Calculated properties

formula, symmetry, method, result
Cu₅SeS₂, "I4/mmm, no. 139", r²SCAN+rVV10, orbital-resolved DOS at E_F for Cu 3d (eV⁻¹ per Cu atom) 0.32; orbital-resolved DOS at E_F for Se 4p (eV⁻¹ per Se atom) 0.41; orbital-resolved DOS at E_F for S 3p (eV⁻¹ per S atom) 0.81
CaSb₂F₈, "C2/m, no. 12", r²SCAN+rVV10, electron effective mass at 6° from the normal to the ab plane 0.47 m_0; electron effective mass m_e* along the b direction 1.3 m_0; electron m* at 6° relative to the a axis 1.3 m_0
argyrodite Ag₇PS₆, -, r²SCAN, mean net atomic charge of Ag from Bader analysis 0.40 e; mean net atomic charge of P from Bader analysis 1.43 e; mean net atomic charge of S from Bader analysis -0.71 e
Sc4Cu3Ag, Pmmm, r²SCAN, interband ε_2 at 3 eV 8.2; interband ε_2 at 5 eV 8.2